We ran PET-MAD-S 1.6+D3(BJ) (machine-learned potential) on monoclinic BClBrI (#11) (under biaxial strain of -1% in the (010) plane) and found that its cell volume per atom is 31.2 A^3/atom.

When tetragonal Mg4VO5 (#87) (spin spiral with a rotation angle of 120°) is calculated with HSE06, the net magnetization is 0.00 Bohr magnetons per atom.

When orthorhombic CoFeBi2O8 (#65) is calculated with HSE06 (remark: doubtful: the run may have ended in a false, metastable or unconverged electronic or spin state), the largest local magnetic moment (spin contribution) is 2.490 Bohr magnetons.

We ran SevenNet-l3i5 (machine-learned potential) on monoclinic ordered In0.75Ga0.25P0.5Sb0.5 (#6) and found that its cell volume per atom is 29.9 A^3/atom.

We ran optB88-vdW on rhombohedral Pd2S3 (#166) and found that its formation energy from the elements is -0.35 eV per atom.

When tetragonal Pd6Si (#123) (P = 4 GPa) is calculated with M06-SX, the DOS near EF (about ±0.2 eV) is 0.208 states/eV per atom.

When trigonal AuCuIn2Sn4 (#156) is calculated with BLYP (remark: doubtful), the DOS near EF (about ±0.2 eV) is 0.387 states/eV per atom.

We ran rSCAN on hexagonal Hf6CoGa2 (#189) and found that its DOS near EF (about ±0.2 eV) is 1.012 states/eV per atom.

When ZrFeC2 (P4/nmm) is calculated with PBEsol, the elastic constant C33 is 538.5 GPa, the elastic constant C44 is 95.64 GPa, the Poisson's ratio (Voigt–Reuss–Hill average) is 0.291, the polycrystalline longitudinal sound velocity is 7.915 km s⁻¹, the shear sound speed (polycrystalline) is 4.299 km s⁻¹ and the θD from elastic constants is 663.5 K.

We ran PBEsol on low-temperature monoclinic BaBiO3 (#14) (remark: doubtful: the gap is so narrow that the bands may be crossed or inverted) and found that its calculated band gap is 0.03 eV.

We ran SevenNet-l3i5 (machine-learned potential) on monoclinic Cu2AgSn6 (#12) (remark: without LO-TO splitting) and found that its top zone-centre optical mode is 136 cm⁻¹.

We ran PBEsol on orthorhombic Ba3Sr3Zn2CdSn3 (#44) and found that its formation energy from the elements is -0.50 eV per atom.

When hexagonal Mo3GaC2 (#194) is calculated with mTASK, the DOS near EF (about ±0.4 eV) is 0.610 states/eV per atom.

When RePd6Au2 (C2/m) (+1% biaxial strain in the (010) plane) is calculated with r2SCAN, the maximum first-shell bond length around palladium is 2.969 Å and the strain perpendicular to the (010) plane is -1.405 %.

We ran rVV10 on monoclinic SnS (#11) (keeping the SnSe lattice) and found that its harmonic average of the effective mass of holes over crystal directions is 0.299 m₀. In experiments on unstrained SnS (orthorhombic, Pnma), the hole mass is 0.95 m_e (density-of-states).

We ran MACE-MPA-0 (machine-learned potential) on triclinic Zr4ZnCdN (#2) and found that its lowest optical-branch frequency at the BZ center (negative for an imaginary mode) is 48.02 cm⁻¹.